AgNbO3 (space group C2/m) was studied in r2SCAN, where its bulk modulus equals 67 GPa.